Calculated properties

| formula | system | theory | remark | result |
|---|---|---|---|---|
| amorphous Si3N4 with 4.3 NH2 and 4.3 NH per nm² | reaction [C2F3O2]* + Mo(CO)6 → [C2F3O2]Mo(CO)5* + CO at a full inhibitor layer of CF3COOH (bound by CF3COOH + NH2* → C2O2F3* + NH3; 3.4 per nm²), less one molecule per cell,, 1.16 nm² cell, gas at 10 Pa | transition-state theory on optB88-vdW//r2SCAN+rVV10 | not checked against measurements; its edge-sharing tetrahedra may be unusually reactive; one patch of a glass that a learned potential made; the slab has a lower form; with estimated vibrations | base-10 logarithm of the per-site net rate in s⁻¹ at 150 °C, assuming no competing reactions -8.1; base-10 logarithm of the per-site net rate in s⁻¹ at 250 °C, assuming no competing reactions -6.5; base-10 logarithm of the per-site net rate in s⁻¹ at 350 °C, assuming no competing reactions -5.4 |
| amorphous SiO2 film surface with an areal OH density of 4.1/nm² | reaction O-H* + Si2Cl6 → O-Si(SiCl3)Cl2* + HCl at a full inhibitor layer of (dimethylamino)trimethylsilane (bound by SiMe3(NMe2) + H* → SiC3H9* + C2H7N; 2.8 per nm²), 1.45 nm² slab cell, gas phase at 10 Pa | transition-state theory on ωB97M-V//r2SCAN+rVV10 | not checked against measurements; one patch of a glass that a learned potential made; the slab has a lower form; with estimated vibrations | base-10 logarithm of the per-site net rate in s⁻¹ at 250 °C, assuming no competing reactions -19.2; base-10 logarithm of the per-site net rate in s⁻¹ at 400 °C, assuming no competing reactions -15.3; base-10 logarithm of the per-site net rate in s⁻¹ at 550 °C, assuming no competing reactions -12.7 |
| W(110) (clean surface) | reaction HfCp(NMe2)3 → C11H22HfN3* + H* (by C-H scission; HfCp(NMe2)3 = (cyclopentadienyl)tris(dimethylamido)hafnium) at a full inhibitor layer of octylphosphonic acid (bound by OctPO3H2 → PC8H18O3* + ½ H2; 5.4 per nm²), 1.48 nm² slab cell, gas phase at 10 Pa | transition-state theory on optB88-vdW//r2SCAN+rVV10 | not checked against measurements; a surface atom is drawn up, over an unknown barrier; from a constrained structure, not a true saddle; the final products' energy is unknown; with estimated vibrations | base-10 logarithm of the per-site net rate in s⁻¹ at 150 °C, assuming no competing reactions -129.1; base-10 logarithm of the per-site net rate in s⁻¹ at 250 °C, assuming no competing reactions -105.8; base-10 logarithm of the per-site net rate in s⁻¹ at 350 °C, assuming no competing reactions -90.0 |
| bare Ru(0001) | reaction [CH3S]* + Hf(NMe2)4 → NMe2* + [CH3S]Hf(NMe2)3 (Hf(NMe2)4 = tetrakis(dimethylamido)hafnium) at a full inhibitor layer of methanethiol (bound by MeSH → CH3S* + ½ H2; 6.3 per nm²), less one molecule per cell,, 1.57 nm² cell, gas at 10 Pa | transition-state theory on optB88-vdW//r2SCAN+rVV10 | not checked against measurements; no saddle was found; the products lie above the transition state; with estimated vibrations | base-10 logarithm of the per-site net rate in s⁻¹ at 150 °C, assuming no competing reactions -15.1; base-10 logarithm of the per-site net rate in s⁻¹ at 250 °C, assuming no competing reactions -11.7; base-10 logarithm of the per-site net rate in s⁻¹ at 350 °C, assuming no competing reactions -9.4 |
| amorphous HfO2 film surface with an areal OH density of 6.7/nm² | reaction O-H* + Ru(tmm)(CO)3 → O-Ru(CO)3(tmm·H)* (Ru(tmm)(CO)3 = tricarbonyl(trimethylenemethane)ruthenium) at a full inhibitor layer of (dimethylamino)trimethylsilane (bound by SiMe3(NMe2) + H* → SiC3H9* + C2H7N; 2.5 per nm²), less one molecule per cell,, 1.19 nm² slab cell, gas phase at 10 Pa | transition-state theory on r2SCAN+rVV10 | not checked against measurements; one patch of a glass that a learned potential made; the product can fall back, so it assumes a further step that takes 1 s; with estimated vibrations | base-10 logarithm of the per-site net rate in s⁻¹ at 150 °C, assuming no competing reactions -15.1; base-10 logarithm of the per-site net rate in s⁻¹ at 250 °C, assuming no competing reactions -13.0; base-10 logarithm of the per-site net rate in s⁻¹ at 350 °C, assuming no competing reactions -13.1 |
| amorphous Al2O3 film surface with an areal OH density of 7.2/nm² | reaction OH* + benzotriazole → C6H4N3* + H2O, 1.11 nm² slab cell, gas phase at 10 Pa | transition-state theory on ωB97M-V//r2SCAN+rVV10 | r2SCAN+rVV10 missed its lab check on sticking probabilities; a higher saddle may lie on the way; includes a surface proton's move; one patch of a glass that a learned potential made; other bonds change too; the slab has a lower form | base-10 logarithm of the per-site net rate in s⁻¹ at 150 °C, assuming no competing reactions 3.5; base-10 logarithm of the per-site net rate in s⁻¹ at 250 °C, assuming no competing reactions 4.3; base-10 logarithm of the per-site net rate in s⁻¹ at 350 °C, assuming no competing reactions 4.2; base-10 logarithm of the per-site net rate in s⁻¹ at 450 °C, assuming no competing reactions 4.0 |
| Mo(110) (clean surface) | reaction [C5H7O2]* + Mo(NtBu)2(NMe2)2 → NMe2* + [C5H7O2]Mo(NtBu)2(NMe2)* (Mo(NtBu)2(NMe2)2 = bis(tert-butylimido)bis(dimethylamido)molybdenum) at a full inhibitor layer of acetylacetone (enol) (bound by Hacac → C5H7O2* + ½ H2; 3.3 per nm²), less one molecule per cell,, 1.54 nm² slab cell, gas phase at 10 Pa | transition-state theory on rev-vdW-DF2//r2SCAN+rVV10 | not checked against measurements; from a constrained structure, not a true saddle; the product can fall back, so it assumes a further step that takes 1 s; with estimated vibrations | base-10 logarithm of the per-site net rate in s⁻¹ at 150 °C, assuming no competing reactions -24.4; base-10 logarithm of the per-site net rate in s⁻¹ at 250 °C, assuming no competing reactions -23.5; base-10 logarithm of the per-site net rate in s⁻¹ at 350 °C, assuming no competing reactions -22.8 |
| bare TiN(100) | reaction MoO2Cl2 → MoO2Cl* + Cl* at a full inhibitor layer of butanal (bound by butanal → C4H7O* + ½ H2; 5.6 per nm²), 1.78 nm² cell, gas at 10 Pa | transition-state theory on rev-vdW-DF2//r2SCAN+rVV10 | not checked against measurements; from a constrained structure, not a true saddle; its electronic state is in doubt; the product can fall back, so it assumes a further step that takes 1 s; the top may be a constrained point on the way into the layer; with estimated vibrations | base-10 logarithm of the per-site net rate in s⁻¹ at 250 °C, assuming no competing reactions -9.7; base-10 logarithm of the per-site net rate in s⁻¹ at 400 °C, assuming no competing reactions -10.7; base-10 logarithm of the per-site net rate in s⁻¹ at 550 °C, assuming no competing reactions -11.3 |
| Cu(111) (clean surface) | reaction [C4H9S]* + MoCl5 → Cl* + [C4H9S]MoCl4 at a full inhibitor layer of butanethiol (bound by BuSH → C4H9S* + ½ H2; 6.1 per nm²), 1.48 nm² slab cell, gas phase at 10 Pa | transition-state theory on optB88-vdW//r2SCAN+rVV10 | not checked against measurements; a higher saddle may lie on the way; an inhibitor lifts off the surface, over an unknown barrier; from a constrained structure, not a true saddle; includes a rearrangement of the surface; the adsorbed precursor is ionized, so this holds only at about one per cell; the separated products may be too high; the top may be a constrained point on the way into the layer; with estimated vibrations | base-10 logarithm of the per-site net rate in s⁻¹ at 250 °C, assuming no competing reactions -13.8; base-10 logarithm of the per-site net rate in s⁻¹ at 400 °C, assuming no competing reactions -10.9; base-10 logarithm of the per-site net rate in s⁻¹ at 550 °C, assuming no competing reactions -9.0 |